When Ni$_3$Sb$_4$Tb$_2$ [P-4m2, tetragonal] is calculated with DFT (r2SCAN) (remark: 4f moments left out), the magnetic moment is 0.00 μB per atom. When B$_6$GdTa$_2$ [P6$_3$/mmc, hexagonal] is calculated with DFT (r2SCAN), the magnetic moment is 0.00 μB per atom. When BaS$_3$Sr$_2$ [P6$_3$/mmc, hexagonal] is calculated with r²SCAN+rVV10, the magnetic moment is 0.00 μB per atom. When La$_2$O$_{13}$Ta$_4$ [I4/mmm, tetragonal] is calculated with DFT (r2SCAN), the magnetic moment is 0.00 μB per atom. When Li$_2$MgO$_4$Ti [I-4m2, tetragonal] is calculated with DFT (r2SCAN), the magnetic moment is 0.00 μB per atom. We ran DFT (r2SCAN) on CaCu2F9 [P321] and found that its magnetic moment is 0.00 μB per atom. When Ag$_2$BiO$_6$Ta [R-3, rhombohedral] is calculated with DFT (r2SCAN), the magnetic moment is 0.00 μB per atom. When GeNa$_2$P$_2$S$_6$ [P312, trigonal] is calculated with r²SCAN+rVV10, the magnetic moment is 0.00 μB per atom.